Computed values

HSE06 on r2SCAN geometries predicts that boron nitride (P6$_{3}$mc) (B4 structure, fully relaxed (pure) shear in the (10$\bar{1}$0)[$\bar{1}$2$\bar{1}$0] system) (remark: the same calculation in r2SCAN missed its lab check) has an ideal shear strength (estimated at r2SCAN's peak strain) of 77.5 GPa.

RPBE//r2SCAN+rVV10 predicts that the reaction SiMe3(NHSiMe3) → SiMe3* + NHSiMe3* (dissociative adsorption) on TiN(100) surface, no adsorbates or surface termination groups (1.16 nm² surface cell) (remark: not checked against measurements; its electronic state is in doubt) has an adsorption energy before reaction (negative if bound) of 0.81 eV, a reaction energy (from the separated reactants to the product) of 1.97 eV and a reaction energy (from the separated reactants to the product, at the best site found) of 1.31 eV.

r2SCAN predicts that a Ga vacancy near the SiO$_{2}$/GaN(1$\bar{1}$00) interface (6.2 Å from interface 2 on the GaN side, site with 4 N neighbors) (remark: one site in one model; a broken-symmetry spin state; the same calculation in HSE06 missed its lab check) has an effective correlation energy U (charge 0) of 0.91 eV.

ωB97M-V/SMD//B3LYP-D4 predicts that the aqueous cleavage of the Si-Si bond of SiH2F-SiH3 (a cluster model of silicon) by NH2O⁻ (3 further explicit waters, etchant at 1 mol/L, associative path) (remark: this method missed its lab check; no saddle was found, so a constrained structure stands in for it) has an electronic energy of the first transition state relative to the separated reactants (Si-O forms) of -26.9 kJ/mol.

PBEsol gives migration of Co along a Σ3 [1$\bar{1}$0](111) symmetric tilt grain boundary in fcc-Cu (remark: the same calculation in r2SCAN missed its lab check) a segregation energy from its most stable site in bulk Cu (negative if bound) of 0.01 eV.

r2SCAN predicts that an O atom (bonded to 1 In, 1 Ga and 1 Zn; 3.32 Å from the defect) at an O vacancy holding one H (charge +1; as H on metal; the missing O was bonded to 2 In and 1 Ga; nearest metals Ga at 1.7 Å, In at 2.4 Å, In at 2.6 Å, In at 3.3 Å and In at 3.6 Å) in amorphous In-Ga-Zn oxide (In:Ga:Zn = 4:1:1) (remark: not checked against measurements; a learned potential made the glass; without the cell's charged background, about 0.2 eV higher per unit of positive charge; with the core hole its sign may differ) has an initial-state O 1s binding-energy shift (relative to its element's mean in the defect-free film) of -0.13 eV and an initial-state O 1s binding-energy shift (relative to the same atom without the defect) of 0.22 eV.

r2SCAN on r2SCAN+rVV10 geometries predicts that the reaction Ta-N + H2 → Ta-H + H-N of one molecule with one Ta-N bond in amorphous phase of Ta$_{3}$N$_{5}$ (lowest among the bonds of this kind examined) (remark: the same calculation in r2SCAN+rVV10 missed its lab check on reaction energies; a learned potential made the glass; the search is unsure in glasses with a metal; the attacked bond doesn't fully break) has a reaction energy (from the free gas and the empty glass, negative if favourable) of -0.23 eV.

RPBE predicts that Ti diffusion along the Σ11 symmetric tilt grain boundary of fcc Al with boundary plane (113) and tilt axis [1$\bar{1}$0] (remark: the same calculation in r2SCAN missed its lab check) has a migration barrier of the pair of substitutional Ti and a vacancy on Al sites (along [1-10]) of 1.02 eV and a migration barrier of the pair of substitutional Ti and a vacancy on Al sites (along [33-2]) of 1.53 eV.

r2SCAN predicts that an O atom (bonded to 2 Ga and 1 Zn; 2.51 Å from the defect) at an O vacancy holding two H (charge 0; as two H on metals; the missing O was bonded to 1 In, 2 Ga and 1 Zn; nearest metals Ga at 2.0 Å, Ga at 2.2 Å, In at 2.3 Å, Zn at 2.8 Å and Ga at 3.4 Å) in amorphous indium gallium zinc oxide with an atomic ratio of In:Ga:Zn = 2:3:1 (remark: such values missed their lab check; a learned potential made the glass) has a quadrupole coupling C_Q of ¹⁷O of 4.57 MHz and a field-gradient asymmetry η of 0.34.

r2SCAN+rVV10 gives the reaction H2S(g) → SH* + H* (dissociative adsorption; SH goes to the Ge adatom and H to the Ge rest atom) at an adatom and the nearest rest atom (bare Ge and bare Ge) on clean Ge(111)-(2×2) with adatoms (1.66 nm² surface cell) (remark: this method missed its lab check on barriers) an activation barrier (from the adsorbed state) of 0.20 eV, a transition-state energy (relative to the separated reactants) of -0.11 eV, a reverse barrier of 1.06 eV and an overall barrier (largest rise from any state to a later one) of 0.20 eV.

PBEsol (partly with r2SCAN force constants) + T-matrix and Boltzmann transport predicts that a Cr$_\text{Hf}$ center in monoclinic hafnium oxide (P2$_{1}$/c) (defect conc. 1E20/cm3, q = -1, 3 unpaired e⁻, excl. free-carrier scattering) (remark: the same calculation in r2SCAN missed its lab check on dopants that give free carriers; the defect's scattering is probably a little low; leaves out scattering by the defect's spin or reorientation; the host's anharmonic force constants fit less well than usual) has a mean phonon-defect scattering rate from the force-constant change alone (1.5 THz) of 1.4 ns⁻¹, a mean phonon-defect scattering rate from the force-constant change alone (2 THz) of 6.3 ns⁻¹, a mean phonon-defect scattering rate from the force-constant change alone (3 THz) of 48 ns⁻¹, a mean phonon-defect scattering rate from the force-constant change alone (4 THz) of 48 ns⁻¹, a mean phonon-defect scattering rate from the force-constant change alone (6 THz) of 48 ns⁻¹ and a mean phonon-defect scattering rate from the force-constant change alone (8 THz) of 62 ns⁻¹.

DD-RSH-CAM gives a Ru$_\text{i}$ center in ordered GeSe$_{0.75}$S$_{0.25}$ (P$\bar{1}$) (ordered alloy) (remark: a lower state may be missing; less sure for a partly filled d or f shell; a charge may not be stable; this method missed its lab check) a transition level above valence band (+2/+1) of 0.61 eV, a transition level below conduction band (+2/+1) of 0.81 eV, a transition level above valence band (+1/0) of 0.66 eV, a transition level below conduction band (+1/0) of 0.75 eV, a transition level above valence band (0/-1) of 0.82 eV and a transition level below conduction band (0/-1) of 0.59 eV.

PBEsol on r2SCAN geometries gives a Sn$_\text{Al}$ center in OsAl (Pm$\bar{3}$m) (chemical potentials bounded by the elemental phases or spontaneous vacancy formation, competing compounds not considered) (remark: not checked against measurements) a solution energy (Os-rich, Sn from bulk Sn) of 1.09 eV and a solution energy (Al-rich, Sn from bulk Sn) of 1.80 eV.

optB88-vdW//rev-vdW-DF2 predicts that adsorbed HI on Ir(111) with preadsorbed CH$_{2}$CHCH$_{2}$ at 2.9 per nm² (surface cell area 1.03 nm²) (remark: the same calculation in rev-vdW-DF2 missed its lab check on clean surfaces; an adsorbed state may be short-lived) has an adsorption energy (negative if bound) of -0.72 eV and a change in adsorption energy from the clean surface (positive if weaker) of -0.02 eV.

r2SCAN predicts that a Zn atom (bonded to 4 O; 2.32 Å from the defect) at an O vacancy holding two H (charge +2; as one H on metal and a hydroxyl; the missing O was bonded to 4 Zn; nearest metals Zn at 1.7 Å, Zn at 2.0 Å, Zn at 2.2 Å, Zn at 2.6 Å and In at 3.1 Å) in amorphous oxide of In and Zn in the atomic ratio 1:5 (remark: such values missed their lab check; a learned potential made the glass; includes a lasting rearrangement of the glass) has a quadrupole coupling C_Q of ⁶⁷Zn of -14.4 MHz and a field-gradient asymmetry η of 0.86.

r2SCAN gives Co substituting for Ti at the (131) twin boundary in C54 TiSi2 (1.37 solute atoms per nm², with a the shortest axis and c the longest) (remark: not checked against measurements) a segregation energy from the same sort of site in bulk TiSi2 (negative if bound) (most stable site) of -0.76 eV.

ωB97M-V//r2SCAN+rVV10 predicts that HCOOH adsorbed on Si(100)-(2×1), with one F on each dimer atom (coverage 0.85 per nm², intact) (remark: not checked against measurements; at best metastable, as a reacted form is lower in r2SCAN+rVV10) has an adsorption energy (negative if bound) of -0.79 eV.

PBEsol gives a single Sn adatom at a B step (with a triangular microfacet) of Rh(111) (remark: the same calculation in r2SCAN+rVV10 missed its lab check on barriers) a hopping barrier on the upper terrace of 0.131 eV, a hopping barrier along the step's foot of 0.468 eV, a barrier for descending the step by a hop, from its upper edge of 0.560 eV, a Ehrlich-Schwoebel barrier by a hop (descent saddle less terrace saddle) of 0.524 eV, a barrier for descending the step by exchange, from its upper edge of 0.605 eV and a Ehrlich-Schwoebel barrier by exchange (descent saddle less terrace saddle) of 0.569 eV.

DD-PBE0 on HSE06 geometries gives Hf$_\text{Si}$-S$_\text{O}$ in low quartz (silica) (charge -1, spin 1/2, about C1 symmetry, nucleus: Si with 4 O at 1.60 to 1.62 Å, 4.89 Å from the atom with the most spin) (remark: this charge is never the stable one) a net spin on the atom (in its Voronoi cell) of 0.008 electrons.

r2SCAN-D4/SMD//B3LYP-D4 gives the breaking of the Si-O bond in a cluster model of SiO$_{2}$, SiF$_{3}$-OSiH$_{3}$, on reaction with HF$_{2}$⁻ in the aqueous phase (A-type (associative) path, +1 explicit H2O, 1 M etchant) (remark: this method missed its lab check; the change with temperature is unreliable; with so few waters the barrier may be far off) a log10 of the Eyring rate per bond in s⁻¹ (80 °C, 1 mol/L of etchant) of 7.9.

RPBE ΔSCF on r2SCAN+rVV10 geometries gives a Cr atom (bonded to 6 C, and to 3 Ru of the surface) of intact adsorbed Cr(CO)6 on clean (0001) surface of ruthenium (θ = 0.99 nm⁻²) (remark: its lab check passed, but had no case like this; its calibration, in a metal, may not carry over; at best metastable, as a reacted form is lower; less sure for a transition metal in a compound) a core-level Cr 2p3/2 binding energy (from the Fermi level, calibrated to one measured line) of 574.37 eV.

r2SCAN+rVV10 gives magnesium- and silicon-codoped wurtzite AlN, with 16.7% and 16.7% of cation sites occupied, respectively ((0001) film, -1% biaxial strain, one Al$_{32}$Mg$_{8}$Si$_{8}$N$_{48}$ SQS, lowest-barrier unconstrained switching path found, 48 f.u.) (remark: not checked against measurements) a switching barrier of 88.7 meV per formula unit.

LDA gives an Te/Te-interfaced GaSe-type Ga$_{2}$SeTe bilayer, atomic planes Se-Ga-Ga-Te-Te-Ga-Ga-Se from the bottom, sliding AbbA BccB to AbbA CaaC (site order: bottom to top, uppercase = anion) (remark: not checked against measurements) a lattice constant (fixed at the lone layer's) of 3.865 Å, a change in the electrostatic potential step (vacuum above minus below) of 84.0 mV, a switchable 2D polarization (half the magnitude of the change in the vertical dipole per area) of 0.372 pC/m, a sliding barrier of 19.19 meV per unit cell, a sliding barrier per area of 1.483 meV/Å² and a peak interlayer shear stress of 339 MPa.

rev-vdW-DF2 predicts that SiHCl$_{3}$ on Si-terminated MnP-type RhSi(011) (cell axes b < a < c) pre-covered with 7.6 Cl/nm² (surface cell area 1.58 nm²) has a net Bader charge on the adsorbate of 0.01 e, a work function change on adsorption of -0.17 eV and a highest harmonic wavenumber of the adsorbate of 2234 cm-1.